DFT results

With r²SCAN-L, we obtain for MnP-type ZrTe [Pnma] an electronic DOS in a window of about ±0.4 eV centered on the Fermi energy of 0.488 states/eV per atom.